According to r²SCAN, F segregated at the Σ9 (114)[1-10] symmetric tilt grain boundary in fcc Cu (most energetically favourable site, 1 impurity atom per 1.08 nm²) has a shortest F-Cu distance from the solute of 2.26 Å, a Bader charge of the F solute of -0.76 e and a Voronoi volume of the F solute of 11.6 Å³.